Calculations on HfCl4 adsorbed on a full inhibitor layer of butylamine (bound by BuNH2 + OH* → C4H10N* + H2O; 4.2 per nm²) on amorphous HfO2 with 6.7 OH/nm² (supercell area 1.19 nm², p_gas = 10 Pa) with transition-state theory on rev-vdW-DF2//r²SCAN+rVV10 (remark: not checked against measurements; it binds more strongly between the inhibitors; one patch of a glass that a learned potential made; rates may be too high at low temperature; with estimated vibrations) yield a log10 of the equilibrium site occupancy (fraction of sites) by the intact molecule at 250 °C, neglecting reactions of -9.6.
With transition-state theory on optB88-vdW//r²SCAN+rVV10, we obtain for HfI4 adsorbed on a full inhibitor layer of butanethiol (bound by BuSH → C4H9S* + ½ H2; 6.1 per nm²) on bare (110) face of tungsten (supercell area 1.48 nm², p_gas = 10 Pa) (remark: not checked against measurements; with estimated vibrations) a log10 of the equilibrium site occupancy (fraction of sites) by the intact molecule at 250 °C, neglecting reactions of -9.3.
Calculations on dicobalt hexacarbonyl tert-butylacetylene adsorbed on a full inhibitor layer of (dimethylamino)trimethylsilane (bound by SiMe3(NMe2) + H* → SiC3H9* + C2H7N; 0.7 per nm²) on methylated amorphous SiO2 with 2.8 × 10¹⁴ Si-CH3/cm² and 1.4 × 10¹⁴ OH/cm² (SiOCH model) (supercell area 1.45 nm², p_gas = 10 Pa) with transition-state theory on r²SCAN+rVV10 (remark: not checked against measurements; one patch of a glass that a learned potential made; the slab may have a lower form; with estimated vibrations) yield a log10 of the equilibrium site occupancy (fraction of sites) by the intact molecule at 250 °C, neglecting reactions of -8.0.
With transition-state theory on r²SCAN+rVV10, we obtain for TaCl5 adsorbed on a full inhibitor layer of butanethiol (bound by BuSH → C4H9S* + ½ H2; 5.7 per nm²) on bare Ru(0001) (1.57 nm² cell, gas at 10 Pa) (remark: not checked against measurements; with estimated vibrations) a log10 of the equilibrium site occupancy (fraction of sites) by the intact molecule at 400 °C, neglecting reactions of -8.8.
With transition-state theory on r²SCAN+rVV10, we obtain for Si2Cl6 adsorbed on a full inhibitor layer of butanethiol (bound by BuSH → C4H9S* + ½ H2; 5.6 per nm²) on pristine TiN(100) (supercell area 1.78 nm², p_gas = 10 Pa) (remark: not checked against measurements; the reference layer relaxed to a lower form; with estimated vibrations) a log10 of the equilibrium site occupancy (fraction of sites) by the intact molecule at 400 °C, neglecting reactions of -11.1.
With transition-state theory on rev-vdW-DF2//r²SCAN+rVV10, we obtain for tetrakis(dimethylamido)hafnium adsorbed on a full inhibitor layer of aniline (bound by aniline → C6H6N* + ½ H2; 3.7 per nm²) on bare (110) face of copper (supercell area 1.08 nm², p_gas = 10 Pa) (remark: not checked against measurements; with estimated vibrations) a log10 of the equilibrium site occupancy (fraction of sites) by the intact molecule at 250 °C, neglecting reactions of -9.8.
Calculations on (cyclopentadienyl)tris(dimethylamido)hafnium adsorbed on β-Si3N4(0001) with 6.0 Cl and 6.0 NH per nm² (1.50 nm² cell, gas at 10 Pa) with transition-state theory on HSE06-D3(BJ)//r²SCAN+rVV10 (remark: not checked against measurements) yield a log10 of the equilibrium site occupancy (fraction of sites) by the intact molecule at 250 °C, neglecting reactions of -9.0.
Calculations on Mo(CO)6 adsorbed on a full inhibitor layer of 2,2,6,6-tetramethyl-3,5-heptanedione (enol) (bound by Hthd → C11H19O2* + ½ H2; 1.3 per nm²) on bare Mo(110) (1.54 nm² cell, gas at 10 Pa) with transition-state theory on rev-vdW-DF2//r²SCAN+rVV10 (remark: not checked against measurements; it binds more strongly between the inhibitors; with estimated vibrations) yield a log10 of the equilibrium site occupancy (fraction of sites) by the intact molecule at 250 °C, neglecting reactions of -12.2.
With transition-state theory on rev-vdW-DF2//r²SCAN+rVV10, we obtain for tricarbonyl(trimethylenemethane)ruthenium adsorbed on a full inhibitor layer of bis(dimethylamino)dimethylsilane (bound by SiMe2(NMe2)2 + H* → SiC4H12N* + C2H7N; 2.0 per nm²) on a-MoO3 surface (4.1 OH nm⁻²) representing the native oxide of molybdenum (supercell area 1.46 nm², p_gas = 10 Pa) (remark: not checked against measurements; one patch of a glass that a learned potential made; with estimated vibrations) a log10 of the equilibrium site occupancy (fraction of sites) by the intact molecule at 250 °C, neglecting reactions of -10.2.
Calculations on HfCl4 adsorbed on a full inhibitor layer of butanethiol (bound by BuSH + NH2* → C4H9S* + NH3; 3.4 per nm²), less one molecule per cell, on NH2- and H-passivated Si(100)-(2×1) with one of each on every dimer and the NH2 groups lined up on a single side of the row (supercell area 1.18 nm², p_gas = 10 Pa) with transition-state theory on HSE06-D3(BJ)//r²SCAN+rVV10 (remark: not checked against measurements; with estimated vibrations) yield a log10 of the equilibrium site occupancy (fraction of sites) by the intact molecule at 250 °C, neglecting reactions of 0.0.